DFT results

| Crystal | Symmetry | Case | Functional | Remark | Common logarithm of the equilibrium N-to-host atom ratio in solid solution at 100 °C | Common logarithm of the equilibrium N-to-host atom ratio in solid solution at 400 °C | Common logarithm of the equilibrium N-to-host atom ratio in solid solution at 800 °C |
|---|---|---|---|---|---|---|---|
| cubic Nb | #229 | one nitrogen atom captured by a single vacancy, vacancies in thermal equilibrium, N₂ partial pressure of 1 bar, neglecting compound formation | RPBE on rescaled r²SCAN geometries | not checked against measurements | -7.2 | -5.4 | -4.4 |
| cubic Al | #225 | interstitial N, p(N₂) = 1 bar, compound formation neglected | r²SCAN+rVV10 on rescaled r²SCAN geometries | the same calculation in r2SCAN missed its lab check on heats of solution; beyond the dilute limit, so only a formal value | 8.0 | 2.5 | 0.0 |
| cubic NiAl | #221 | interstitial N, in equilibrium with NH₃ and H₂ at 1 bar each, compound phases excluded | PBEsol on rescaled r²SCAN geometries | not checked against measurements | -28.3 | -15.0 | -8.6 |
| Ir | Fm-3m | interstitial N, under 1 bar of N2, if no compound forms | PBEsol on rescaled r²SCAN geometries | the same calculation in r2SCAN missed its lab check on heats of solution | -43.4 | -26.1 | -18.0 |
| IrAl | Pm-3m | interstitial N, under 1 bar each of NH3 and H2, if no compound forms | DFT (r2SCAN) | not checked against measurements; the real crystal is probably full of vacancies, unlike this ideal one | -52.4 | -28.1 | -16.7 |
| Al3Sc | Pm-3m | interstitial N, under 1 bar each of NH3 and H2, if no compound forms | r²SCAN+rVV10 on rescaled r²SCAN geometries | not checked against measurements; beyond the dilute limit, so only a formal value | 2.6 | 2.0 | 1.9 |
| cubic Pd | #225 | one nitrogen atom captured by a single vacancy, vacancies in thermal equilibrium, N₂ partial pressure of 1 bar, neglecting compound formation | DFT (r2SCAN) | not checked against measurements; run without spin, though r2SCAN would give the crystal moments | -32.5 | -19.7 | -13.6 |
| Rh | Fm-3m | N trapped at a vacancy, vacancies in equilibrium, under 1 bar of N2, if no compound forms | RPBE on rescaled r²SCAN geometries | not checked against measurements | -42.0 | -24.9 | -16.9 |
| Ni | Fm-3m | N trapped at a vacancy, ferromagnetic, vacancies in equilibrium, under 1 bar each of NH3 and H2, if no compound forms | PBEsol on rescaled RPBE geometries | not checked against measurements | -32.5 | -17.1 | -9.8 |
| RhAl | Pm-3m | interstitial N, under 1 bar of N2, if no compound forms | RPBE on rescaled r²SCAN geometries | not checked against measurements | -45.4 | -26.9 | -18.3 |
| hexagonal Co | #194 | one nitrogen atom captured by a single vacancy, ferromagnetic phase exposed to N₂ at 1 bar, equilibrated vacancy population, in the absence of compound formation | PBEsol on rescaled RPBE geometries | not checked against measurements | -26.9 | -16.5 | -11.7 |
| RhSi | Pnma | interstitial N, under 1 bar of N2, if no compound forms | r²SCAN+rVV10 on rescaled r²SCAN geometries | not checked against measurements | -31.9 | -19.9 | -14.3 |
| cubic W | #229 | interstitial N, in equilibrium with NH₃ and H₂ at 1 bar each, compound phases excluded | PBEsol on rescaled r²SCAN geometries | the same calculation in r2SCAN missed its lab check on heats of solution | -26.1 | -13.7 | -7.7 |
| hexagonal Ti | #194 | one nitrogen atom captured by a single vacancy, equilibrium vacancies, 1 bar NH₃ + 1 bar H₂, compound formation excluded | DFT (r2SCAN) | not checked against measurements; a site further from the vacancy may bind it more; beyond the dilute limit, so only a formal value | 16.9 | 10.3 | 7.4 |
| cubic Mo | #229 | one nitrogen atom captured by a single vacancy, vacancies in thermal equilibrium, N₂ partial pressure of 1 bar, neglecting compound formation | DFT (r2SCAN) | not checked against measurements | -26.4 | -16.3 | -11.5 |
| cubic V | #229 | interstitial N, in equilibrium with NH₃ and H₂ at 1 bar each, compound phases excluded | RPBE on rescaled r²SCAN geometries | the same calculation in r2SCAN missed its lab check on heats of solution; run without spin, though r2SCAN would give the crystal moments; beyond the dilute limit, so only a formal value | 27.8 | 16.1 | 10.9 |
| cubic Cu | #225 | one nitrogen atom captured by a single vacancy, equilibrium vacancies, 1 bar NH₃ + 1 bar H₂, compound formation excluded | DFT (r2SCAN) | not checked against measurements | -44.0 | -23.4 | -13.7 |
| cubic AuAl₂ | #225 | interstitial N, p(N₂) = 1 bar, compound formation neglected | DFT (r2SCAN) | not checked against measurements | -22.1 | -13.8 | -9.9 |
| Pd2Si | P-62m | interstitial N, under 1 bar of N2, if no compound forms | PBEsol on rescaled r²SCAN geometries | not checked against measurements | -30.9 | -19.1 | -13.6 |